| Formula | Symmetry | Case | Functional | Remark | Result | measured |
|---|---|---|---|---|---|---|
| Hf3Zr3CoIn2 | P-62m | - | PET-OMat-S (machine-learned potential) | - | bulk modulus 99 GPa | - |
| iron digermanide (FeGe2) | I4/mcm | substitutional Co impurity at the Ge site, 1 out of 16 | PBEsol | - | substitution energy 1.05 eV | - |
| TaWCo4 | P63mc | (10-10) surface, 8.1 Å thick film | HSE06 | - | density of states within about 0.2 eV of the Fermi level 0.735 states/eV per atom | - |
| CaLaCuSe2Te | Cmcm | substitutional As impurity at the Te site, 1 out of 6 | HSE06 | doubtful: it includes the strain energy of another functional's geometry | substitution energy 1.69 eV | - |
| A15 Cr3Ge | - | substitutional Ga impurity at the Ge site, 1 out of 8 | r2SCAN | - | substitution energy 0.22 eV | - |
| FeSi-type osmium monosilicide | P213 | - | GW (G0W0@PBEsol) | - | onset of strong absorption (10 per μm) 1.368 eV; reflectance at 589 nm 44.71 %; refractive index at 589 nm 4.808; extinction coefficient at 589 nm 1.024; refractive index at 193 nm 3.443; extinction coefficient at 193 nm 2.041 | - |
| cubic calcium metasilicate perovskite | Pm-3m | substitutional Ta impurity at the Ca site, 1 out of 8 | r2SCAN | - | calculated widest gap near the Fermi level 3.722 eV; calculated gap between filled and empty levels 0.000 eV | - |
| MgLaCuGa2 | I-4m2 | - | PBEsol | - | bulk modulus 74 GPa | - |
| epsilon-indium monoselenide | P-6m2 | substitutional Cr impurity at the In site (site 1 of 2), x_Cr = 25% | r2SCAN+rVV10 | - | lattice constant a 4.119 Å; lattice constant c 14.93 Å; mean distance from the doped site to its 4 nearest neighbours 2.463 Å; change in volume per atom -6.828 % | - |
| Sc4Al3N7 | Cm | neutral Sc vacancy (site 1 of 4), 42-atom cell | HISS | doubtful: the moment doesn't fit the electron count, so bands are partly filled on this k-mesh | calculated widest gap near the Fermi level 1.371 eV; calculated gap between filled and empty levels 0.000 eV; net spin moment of the cell 1.5 μB; largest spin moment on one atom 0.575 μB | - |
| Zr6PtPd | Pm-3 | Na substituting for Zr, 1 in 24 | r2SCAN+SOC | doubtful: it includes the strain energy of another functional's geometry | substitution energy 2.28 eV | - |
| hexagonal GeSb4Te7 | P-3m1 | Pd substituting for Sb (site 2 of 2), 1 in 16 | HSE06 | doubtful: the moment doesn't fit the electron count, so bands are partly filled on this k-mesh | calculated widest gap near the Fermi level 0.246 eV; calculated gap between filled and empty levels 0.000 eV; net spin moment of the cell 2.004 μB; largest spin moment on one atom 0.634 μB | GeSb4Te7 (amorphous): optical gap 0.5 eV (film, optical transmission) |
| Ca2LaRh | Cmcm | (110) surface, 11.2 Å thick film | PET-OMAD-S (machine-learned potential) | - | surface energy 0.81 J/m2 | - |
| Zr3Pd4Sb4 | P1 | neutral Sb monovacancy (site 3 of 4), supercell size: 33 atoms | HISS | - | density of states within about 0.4 eV of the Fermi level 0.243 states/eV per atom | - |
| In2S3 | R-3c | Ag substituting for In, 1 in 16 | r2SCAN+D3(BJ) | - | net spin moment of the cell 2 μB; largest spin moment on one atom 0.384 μB | - |
| CsInVCl6 | P312 | neutral Cl monovacancy, supercell size: 27 atoms | GAM | not the ground state | calculated widest gap near the Fermi level 0.870 eV; calculated gap between filled and empty levels 0.105 eV | - |